We ran B2GP-PLYP-D3(BJ)//ωB97X-D3(BJ) on the gas-phase dissociative ionization e⁻ + BF3(NHMe2) → BF3⁺ + HNMe2 + 2 e⁻ (remark: not checked against measurements) and found that its thermochemical threshold energy at 0 K is 16.63 eV.